First-principles data

Q: What does r2SCAN give for the neutral Ge vacancy (V_Ge) (site 7 of 9) in Ge9Si2C [P3m1, No. 156] (calculated in a cell of 48 atoms)?
A: The average nearest-neighbor outward relaxation at the defect site is -0.013 angstrom and the largest host-atom relaxation distance is 0.458 angstrom.